Calculated properties

With DFT-r2SCAN, we obtain for Mg4CdSeS4 [I-4, No. 82] a net magnetic moment μ of 0.00 μB per atom.
Calculations on BiMg2AlO6 [R3, No. 146] with DFT-r2SCAN yield a net magnetic moment μ of 0.00 μB per atom.
Calculations on LuFe4Si2 [P4_2/mnm, No. 136] with DFT-PBEsol (remark: the magnetic order is undecided) yield a net magnetic moment μ of 0.49 μB per atom.
Experiment gives BiFeO3 (perovskite) a saturation moment per atom of 0.01 μB (in a saturating field, 5 K, weak ferromagnetism of canted antiferromagnet, epitaxial film, SQUID magnetometry). With r2SCAN+U, we obtain for R-phase BiFeO3 a net magnetic moment μ of 0.00 μB per atom.
With HSE06+D3, we obtain for Fe(OH)Cl2·H2O [P1, No. 1] a net magnetic moment μ of 0.00 μB per atom.
Calculations on Li5Fe3Si2O10 [C2, No. 5] with r2SCAN+U yield a net magnetic moment μ of 0.25 μB per atom.
With DFT-PBEsol, we obtain for Ag3Co(CN)6 [C2/m] a net magnetic moment μ of 0.00 μB per atom.
Calculations on NaBF4 [I-4, No. 82] with DFT-PBE yield a net magnetic moment μ of 0.00 μB per atom.